Simulation summary

rhombohedral Ge3LiSbTe5 (R3m, #160) by r2SCAN+rVV10 => 5s orbital population per Te atom (occupied states) 1.8, centre of gravity of the occupied Te 5s states with respect to the top of the valence band -11.26 eV, 5p orbital population per Te atom (occupied states) 4.3, centre of gravity of the occupied Te 5p states with respect to the top of the valence band -2.77 eV
Pb5Zr2Ti3O15 (Pmm2) by r2SCAN => 3d orbital population per Ti atom (occupied states) 2.0, centre of gravity of the occupied Ti 3d states with respect to the top of the valence band -3.46 eV, 2p orbital population per O atom (occupied states) 4.9, centre of gravity of the occupied O 2p states with respect to the top of the valence band -2.64 eV
monoclinic Al2BaMg2N4 (Cm, #8) by r2SCAN => 5p orbital population per Ba atom (occupied states) 5.9, centre of gravity of the occupied Ba 5p states with respect to the top of the valence band -11.79 eV, 3p orbital population per Al atom (occupied states) 1.0, centre of gravity of the occupied Al 3p states with respect to the top of the valence band -3.04 eV, 2p orbital population per N atom (occupied states) 4.8, centre of gravity of the occupied N 2p states with respect to the top of the valence band -1.88 eV
trigonal CrO6SmTe (P-31c, #163) by r2SCAN+U => 5p orbital population per Te atom (occupied states) 1.2, centre of gravity of the occupied Te 5p states with respect to the top of the valence band -6.09 eV, 2p orbital population per O atom (occupied states) 5.0, centre of gravity of the occupied O 2p states with respect to the top of the valence band -3.19 eV
triclinic FSe (P1, #1) by r2SCAN+rVV10 => 4p orbital population per Se atom (occupied states) 3.3, centre of gravity of the occupied Se 4p states with respect to the top of the valence band -2.93 eV, 2p orbital population per F atom (occupied states) 5.3, centre of gravity of the occupied F 2p states with respect to the top of the valence band -5.30 eV
tetragonal CoNiV2 (P4/mmm, #123) by r2SCAN => 3d orbital population per V atom (occupied states) 4.0, EF-referenced center of mass of the occupied V 3d partial DOS -1.96 eV, 3d orbital population per Co atom (occupied states) 7.8, EF-referenced center of mass of the occupied Co 3d partial DOS -2.30 eV, 3d orbital population per Ni atom (occupied states) 8.8, EF-referenced center of mass of the occupied Ni 3d partial DOS -2.53 eV
monoclinic CsLuO8W2 (P2/c, #13) by r2SCAN => 5d orbital population per W atom (occupied states) 3.1, centre of gravity of the occupied W 5d states with respect to the top of the valence band -3.77 eV, 2p orbital population per O atom (occupied states) 4.8, centre of gravity of the occupied O 2p states with respect to the top of the valence band -2.13 eV
AgFeCr4Se8 (F-43m) by r2SCAN => 4d orbital population per Ag atom (occupied states) 9.8, centre of gravity of the occupied Ag 4d states with respect to the top of the valence band -3.91 eV, 3d orbital population per Fe atom (occupied states) 6.2, centre of gravity of the occupied Fe 3d states with respect to the top of the valence band -4.36 eV, 3d orbital population per Cr atom (occupied states) 4.7, centre of gravity of the occupied Cr 3d states with respect to the top of the valence band -2.29 eV
rhombohedral Nb3O24P6W (R3, #146) by r2SCAN+U => 4d orbital population per Nb atom (occupied states) 2.5, centre of gravity of the occupied Nb 4d states with respect to the top of the valence band -7.09 eV, 5d orbital population per W atom (occupied states) 3.9, centre of gravity of the occupied W 5d states with respect to the top of the valence band -2.63 eV, 3p orbital population per P atom (occupied states) 1.0, centre of gravity of the occupied P 3p states with respect to the top of the valence band -7.67 eV
tetragonal Ba3Lu2O7 (I4/mmm, #139) by r2SCAN => 2p orbital population per O atom (occupied states) 5.0, EF-referenced center of mass of the occupied O 2p partial DOS -1.49 eV
tetragonal MgPd4Zn2Zr (P4/mmm, #123) by r2SCAN => 4d orbital population per Zr atom (occupied states) 3.1, EF-referenced center of mass of the occupied Zr 4d partial DOS -3.02 eV, 4d orbital population per Pd atom (occupied states) 9.4, EF-referenced center of mass of the occupied Pd 4d partial DOS -3.55 eV, 3d orbital population per Zn atom (occupied states) 10, EF-referenced center of mass of the occupied Zn 3d partial DOS -7.42 eV
rhombohedral CaNiSiSr (R3m, #160) by r2SCAN+rVV10 => 3d orbital population per Ni atom (occupied states) 9.0, EF-referenced center of mass of the occupied Ni 3d partial DOS -1.86 eV, 3p orbital population per Si atom (occupied states) 3.8, EF-referenced center of mass of the occupied Si 3p partial DOS -2.43 eV
monoclinic GaPt2Y2 (C2/c, #15) by r2SCAN => 4d orbital population per Y atom (occupied states) 2.0, EF-referenced center of mass of the occupied Y 4d partial DOS -2.76 eV, 5d orbital population per Pt atom (occupied states) 8.9, EF-referenced center of mass of the occupied Pt 5d partial DOS -3.83 eV, 4s orbital population per Ga atom (occupied states) 1.2, EF-referenced center of mass of the occupied Ga 4s partial DOS -6.91 eV
CaAuGa2Al (Imm2) by r2SCAN => 5d orbital population per Au atom (occupied states) 9.6, EF-referenced center of mass of the occupied Au 5d partial DOS -5.41 eV, 4s orbital population per Ga atom (occupied states) 1.1, EF-referenced center of mass of the occupied Ga 4s partial DOS -6.62 eV, 4p orbital population per Ga atom (occupied states) 2.5, EF-referenced center of mass of the occupied Ga 4p partial DOS -3.21 eV
tetragonal H5NiRb3 (P4/mbm, #127) by r2SCAN => 4p orbital population per Rb atom (occupied states) 6.0, centre of gravity of the occupied Rb 4p states with respect to the top of the valence band -11.49 eV, 3d orbital population per Ni atom (occupied states) 8.9, centre of gravity of the occupied Ni 3d states with respect to the top of the valence band -0.69 eV, 1s orbital population per H atom (occupied states) 1.5, centre of gravity of the occupied H 1s states with respect to the top of the valence band -2.71 eV
rhombohedral PTeY2 (R3m, #160) by r2SCAN+rVV10 => 4d orbital population per Y atom (occupied states) 2.1, 3p orbital population per P atom (occupied states) 3.9, EF-referenced center of mass of the occupied P 3p partial DOS -3.14 eV, 5s orbital population per Te atom (occupied states) 1.7, EF-referenced center of mass of the occupied Te 5s partial DOS -11.93 eV, 5p orbital population per Te atom (occupied states) 4.6